{"formula": "hexagonal B₂Ir₃Th", "sg": "P6/mmm, #191", "xc": "DFT (LDA)", "formation energy [eV/atom]": -0.70}
{"formula": "orthorhombic Be₃K₂S₄", "sg": "Ibam, #72", "case": "phosphorus on the sulfur site (PS)", "xc": "the study of a defect (r2SCAN, against HSE06's band edges)", "mid-gap defect formation energy in the most favourable chemical-potential limit [eV]": 1.03}
{"formula": "CsReRuP2", "sg": "I-4m2", "xc": "DFT-PBE", "mean atomic volume [Å3/atom]": 23.8}
{"formula": "TaPtSi", "sg": "Pnma", "xc": "r2SCAN+rVV10", "formation energy [eV/atom]": -0.76}
{"formula": "Zr2Sn2C", "sg": "P-3m1", "xc": "DFT-r2SCAN", "formation energy [eV/atom]": -0.48}
{"formula": "Si: silicon with 1 As and 1 B added, and 1 Si removed, in charge state +1, structure aae792", "xc": "PBEsol", "total energy change from the initial state [eV]": -0.56}
{"formula": "β-silver metavanadate", "sg": "Cm, #8", "xc": "r2SCAN+rVV10", "net magnetic moment μ [μB per atom]": 0.00}
{"formula": "ClV⁺ in 3C-SiC at (0, 0, +1)% strain, 3.32% ¹³C and 0.5% ²⁹Si", "xc": "r2SCAN with broken-symmetry determinants", "ES − ET [eV]": 0.18}
{"formula": "Ti10Al3Ge3", "sg": "P-62m", "xc": "DFT-r2SCAN", "formation energy [eV/atom]": -0.53}
{"formula": "monoclinic Cu₂O₃Sn", "sg": "C2/m, #12", "xc": "DFT-r2SCAN", "mean atomic volume [Å3/atom]": 12.9}
{"formula": "Au₃Ag overlayer on Ir(111) (200 °C, 1000 Pa)", "xc": "RPBE", "minimum exchange energy with the second layer [eV]": 1.46, "activation energy of the reaction between O and H atoms [eV]": 0.55, "OH + H activation energy (Ea) [eV]": 0.50}
{"formula": "rhombohedral CuLiNb₂S₄", "sg": "R3̄m, #166", "xc": "DFT-r2SCAN", "mean atomic volume [Å3/atom]": 16.9}
{"formula": "BaIn2Te4", "sg": "P4/nbm", "xc": "r2SCAN+rVV10", "mean atomic volume [Å3/atom]": 37.5}
{"formula": "K10Cd2O7", "sg": "P-1", "xc": "DFT-r2SCAN", "formation energy [eV/atom]": -1.21}
{"formula": "orthorhombic FHfN", "sg": "Fddd, #70", "xc": "DFT-r2SCAN", "crystallographic density Dx [g/cm^3]": 9.42, "E_hull (compound itself excluded from the hull) [meV per atom]": 39, "atomization energy per atom [eV/atom]": 6.82}
{"formula": "−1.5%-strained GaN heterostructure with four AlN and then three GaN monolayers, a top layer of NbN and indium in plane 2 of the channel", "xc": "PBE", "remark": "planes in order from the GaN", "carrier density per unit area [10¹²/cm²]": 7.13, "mean value of the barrier height [eV]": 1.44, "smallest out-of-plane buckling of a nitride atomic layer [Å]": 0.60, "depth of the 2DEG [Å]": 3.87, "sub-band separation [eV]": 0.929}